Simulation summary

[DFT (PBEsol)] rutile-type IrO2, 3 GPa: density of states within about 0.2 eV of the Fermi level = 0.469 states/eV per atom, shear modulus (Hill average) = 101.3 GPa, Young's modulus (Hill average) = 274.5 GPa, elastic constant C11 = 344.1 GPa, elastic constant C12 = 298.7 GPa, elastic constant C13 = 233.8 GPa
[DFT-LDA] β′-AgCd: density of states within about 0.2 eV of the Fermi level = 0.251 states/eV per atom, mean Fermi velocity = 15.64 10⁵ m/s, Drude plasma energy (mean over directions) = 9.494 eV, resistivity times mean free path, ρλ (mean over directions) = 8.670 10⁻¹⁶ Ω m²